Computed values

Ca2Mg2OF6 (Pmmn) by PBEsol (remark: doubtful: the cell and its end members may not have kept one structure) → enthalpy of mixing ΔH_mix from the P42/nmc end members Mg4OF6 and Ca4OF6 37.02 meV per atom